EAM (force field) run on PdCoFe₄ [P4/mmm] (remark: doubtful: it relaxed to a cell whose proportions differ from the given one's by over 8%) finished: softest optical mode frequency at q = 0 (negative if unstable) = 122.2 cm-1
rVV10 run on C₁₆H₂₂Br₆F₂N₂Si [P1̄] finished: softest optical mode frequency at q = 0 (negative if unstable) = 23.18 cm-1
BEEF-vdW run on Li₃AsSe₄ [P4̄3m] finished: softest optical mode frequency at q = 0 (negative if unstable) = 100.7 cm-1
SOGGA11 run on Nb₂MoIr [Fm3̄m] finished: softest optical mode frequency at q = 0 (negative if unstable) = 121.0 cm-1
PBEsol run on TiNi5 [Cmmm] finished: softest optical mode frequency at q = 0 (negative if unstable) = 186.7 cm-1
PET-OMat-S (machine-learned potential) run on FeCoZn [P3m1] finished: softest optical mode frequency at q = 0 (negative if unstable) = 111.2 cm-1
PET-OMat-S (machine-learned potential) run on Ba₆Zn₂CdIn₃ [Immm] finished: softest optical mode frequency at q = 0 (negative if unstable) = 23.33 cm-1
MACE-MPA-0 (machine-learned potential) run on W₂MoCo [R3̄m] finished: softest optical mode frequency at q = 0 (negative if unstable) = -53.50 cm-1
PBEsol run on Ti3Fe2Ag [P4/mmm] finished: softest optical mode frequency at q = 0 (negative if unstable) = 75.23 cm-1
PET-OMat-S (machine-learned potential) run on VB₄ [Immm] finished: softest optical mode frequency at q = 0 (negative if unstable) = 417.4 cm-1
PET-OMat-S (machine-learned potential) run on Rb2TlLuCl6 [P4/mmm] finished: softest optical mode frequency at q = 0 (negative if unstable) = -86.56 cm-1
PET-MAD-S 1.6 (machine-learned potential) run on Zr₂Pt₃ [I4/mmm] finished: softest optical mode frequency at q = 0 (negative if unstable) = 58.45 cm-1
SevenNet-0 (machine-learned potential) run on SbGaBr₆ [R3̄] finished: softest optical mode frequency at q = 0 (negative if unstable) = -27.67 cm-1
SevenNet-0 (machine-learned potential) run on Zn5HgSiO8 [Immm] finished: softest optical mode frequency at q = 0 (negative if unstable) = -26.42 cm-1
PET-OMat-S (machine-learned potential) run on Rb4NiO4 [C2/m] finished: softest optical mode frequency at q = 0 (negative if unstable) = 60.89 cm-1
rVV10 run on C₈H₁₂O₄ [P1̄], under 2 GPa finished: softest optical mode frequency at q = 0 (negative if unstable) = 95.58 cm-1
MACE-MPA-0 (machine-learned potential) run on MgLa₂CoCu [P4/mmm] finished: softest optical mode frequency at q = 0 (negative if unstable) = -36.75 cm-1
PET-OMat-S (machine-learned potential) run on Cd₂Pb₃S₃Se₂ [Imm2] finished: softest optical mode frequency at q = 0 (negative if unstable) = -57.93 cm-1
MACE-MPA-0 (machine-learned potential) run on Mg7S2Te5 [R3m] finished: softest optical mode frequency at q = 0 (negative if unstable) = 21.77 cm-1
PET-OMat-S (machine-learned potential) run on CrCo2 [Cmcm] finished: softest optical mode frequency at q = 0 (negative if unstable) = 129.4 cm-1
rVV10 run on C8H7Cl4N2O2 [P21/m], at 3 GPa finished: softest optical mode frequency at q = 0 (negative if unstable) = 44.96 cm-1
PBEsol run on Sr₂LuBiO₆ [C2/m] finished: softest optical mode frequency at q = 0 (negative if unstable) = 66.30 cm-1, direction-averaged optical dielectric constant = 4.961, orientationally averaged refractive index in the long-wavelength limit = 2.227
PET-OMat-S (machine-learned potential) run on PuCo₃C [Pm3̄m] finished: softest optical mode frequency at q = 0 (negative if unstable) = 68.17 cm-1
PBEsol run on NaLi₂AcP₂ [P3̄m1] finished: softest optical mode frequency at q = 0 (negative if unstable) = 100.6 cm-1
PBEsol run on Li₂HgGeS₂Se₂ [Fmm2] finished: softest optical mode frequency at q = 0 (negative if unstable) = 38.52 cm-1
PBEsol run on 36H-SiC, (0001)-plane biaxial strain: +0.5% finished: softest optical mode frequency at q = 0 (negative if unstable) = 25.82 cm-1, direction-averaged optical dielectric constant = 7.203, orientationally averaged refractive index in the long-wavelength limit = 2.684, birefringence (ne − no) = 0.039; vs experiment: unstrained SiC (hexagonal (moissanite), P63mc): refractive index 2.65 (single crystal); unstrained SiC (phase not stated): size of the birefringence 0.043 (single crystal, at 589 nm); unstrained SiC (α): electronic permittivity 6.7 (from n squared)
PET-OMat-S (machine-learned potential) run on RuAgPtNiAl4 [Pmmm] finished: softest optical mode frequency at q = 0 (negative if unstable) = 79.83 cm-1
SevenNet-0 (machine-learned potential) run on CrRuCo₄Al₂ [R3̄m] finished: softest optical mode frequency at q = 0 (negative if unstable) = 101.6 cm-1
r2SCAN run on CaAu₄Bi₄ [I4/m] finished: softest optical mode frequency at q = 0 (negative if unstable) = 26.14 cm-1
PET-OMat-S (machine-learned potential) run on PdCu₄In₃ [P3m1] finished: softest optical mode frequency at q = 0 (negative if unstable) = 28.44 cm-1
GAM run on Bi₂CN₂O₂ [P6₃/mmc] finished: softest optical mode frequency at q = 0 (negative if unstable) = 18.09 cm-1, direction-averaged optical dielectric constant = 6.300, orientationally averaged refractive index in the long-wavelength limit = 2.510, birefringence (ne − no) = 0.567
PET-MAD-S 1.6+D3(BJ) (machine-learned potential) run on IrSeF [P3m1] finished: softest optical mode frequency at q = 0 (negative if unstable) = 195.4 cm-1